Calculated properties

formula; space group; theory; result
ZrV5; Cmmm; DFT-PBEsol; V/N 14.4 Å^3/atom
ZrTi3SSe7; Cm; r²SCAN+rVV10; V/N 22.7 Å^3/atom
La6Bi3PSe2; C2/m; DFT-PBEsol; Debye temperature from elastic wave velocities 226.4 K
MoY2Sr3O9; P-3m1; hybrid DFT (HSE06); theoretical Eg^dir 3.277 eV